Computed values

formula; case; theory; remark; result
pristine CoSi2(111) terminated by a complete Si–Co–Si triple layer; "O atom (in OS; bonded to S, and to Si of the surface) of reacted SOCl2 (split into OS (on Co and Si) and 2 × Cl (on Co and Si)), coverage = 0.91/nm2"; r2SCAN on r2SCAN+rVV10 geometries; other products may be lower; "O Bader charge (ground state) -1.27 e; Bader atomic charge q(O) in the core-hole final state, hole charge counted -0.82 e; ΔN_Bader of the adsorbate (core-hole state minus ground state, overestimates charge transfer) 0.73"
aqueous cleavage of the Ti-N bond of Ti(OOH)(OH)2-NHTi(OH)3 (a cluster model of titanium nitride in peroxide) by HF with H3O⁺; 3 extra explicit H2O, [preassociated etchant] = 1 M, via initial coordination of the entering group to the metal; ωB97M-V/C-PCM//B3LYP-D4; "this method missed its lab check; rough, as its top isn't a saddle; the metal has fewer neighbors than in many solids, so may react far more easily than its film; the metal may hold too few waters; ωB97M-V's barriers on metals are below measured ones; forms with a further bridge, which can be much lower, were left out"; "overall free-energy barrier ΔG‡ (25 °C, largest climb from the reactants or any earlier minimum) 17.6 kJ/mol; common logarithm of the transition-state theory (TST) rate per bond per second with 1 molar pre-associated etchant at 25 °C 9.7"
cerium-doped o-HfO2 (Pbcn), dopant content 6.25% of cation sites; on a (001) polar-phase template at 0% epitaxial strain, in its own energetically favored orientation, one Hf30Ce2O64 quasirandom configuration; PBEsol; not checked against measurements; "minimum pseudocubic lattice parameter 5.045 Å; pseudocubic lattice parameter bpc, with apc ≤ bpc ≤ cpc 5.247 Å; longest pseudocubic lattice constant 5.620 Å"
bare NiSi(010), in the setting Pnma, whose b is the shortest axis; Br atom (bonded to H, and to Ni of the surface) of intact adsorbed HBr, coverage 0.89 per nm²; RPBE ΔSCF on r2SCAN+rVV10 geometries; "its lab check passed, but had no case like this; the thin slab distorts; the surface is metastable, as it has a lower form; at best metastable, as a reacted form is lower"; Br 3d5/2 XPS peak position on a Fermi-referenced binding-energy scale calibrated with one measured line 70.69 eV